Simulation summary

With DFT (r2SCAN), we obtain for Ca3Pd4Si2 [C2/m] a calcium 3d density of states at the Fermi energy per eV per calcium atom of 0.26, a palladium 4d density of states at the Fermi energy per eV per palladium atom of 0.20 and a silicon 3p density of states at the Fermi energy per eV per silicon atom of 0.54.
With r2SCAN+rVV10, we obtain for AgPbBr4 [P21/c] an ε1 at 633 nm of 2.4 and an ε2 at 633 nm of 1.9.
Calculations on Mg3Pt4Ga4 [Immm] with DFT (r2SCAN) yield an absorption cross section per unit volume of a small sphere in water from 400 to 700 nm of 22 μm²/μm³ and an absorption cross section per unit volume of a small sphere in water from 700 to 1350 nm of 3.7 μm²/μm³.
Calculations on Pd4Ag [Immm] with DFT (r2SCAN) yield a lightness (L*) of 85, a color coordinate a* of 1, a b* of 3 and a metric chroma C*ab of 3.
Calculations on Ni13In9 [C2/m] with DFT (r2SCAN) yield a mean net atomic charge of Ni from Bader analysis of -0.28 e and a mean net atomic charge of In from Bader analysis of 0.41 e.
With DFT (r2SCAN), we obtain for CaBi2NbO8 [Cmmm] a mean net atomic charge of Ca from Bader analysis of 1.62 e, a mean net atomic charge of Bi from Bader analysis of 2.44 e, a mean net atomic charge of Nb from Bader analysis of 2.87 e and a mean net atomic charge of O from Bader analysis of -1.17 e.
With r2SCAN+U, we obtain for Cs2BaNpO5 [Immm] an average Bader volume per Cs atom of 33.7 Å^3, an average Bader volume per Ba atom of 27.0 Å^3, an average Bader volume per Np atom of 13.6 Å^3 and an average Bader volume per O atom of 15.7 Å^3.
With DFT (r2SCAN), we obtain for Bi6MgO8(SO4)2 [C2] a formation energy per atom of -1.6 eV per atom.